{"formula": "clausthalite (PbSe)", "case": "Pt_Pb center", "xc": "DD-RSH-CAM", "distance from the Pt atom to its nearest neighbour, Se (charge 0) [Å]": 2.51, "displacement of the Pt atom from the lattice site (charge 0) [Å]": 0.00}
{"formula": "MgZn3Se4", "sg": "P-43m", "case": "interstitial Pt, an ordered alloy", "xc": "r²SCAN", "remark": "this charge state isn't settled", "distance from the Pt atom to its nearest neighbour, Se (charge +2) [Å]": 2.60}
{"formula": "Pt adsorbed on free-standing monolayer 1T-ZrSe2", "xc": "HSE06", "remark": "such sites, shapes and spins missed their lab check", "distance from the Pt atom to its nearest neighbour, Se (charge +2) [Å]": 2.41, "height of the Pt atom above the sheet's outer atomic plane (charge +2) [Å]": 0.37, "Bader charge of the Pt atom (charge +2) [e]": -0.36, "net spin moment (charge 0) [μB]": 0.0, "distance from the Pt atom to its nearest neighbour, Se (charge 0) [Å]": 2.44, "height of the Pt atom above the sheet's outer atomic plane (charge 0) [Å]": 0.39}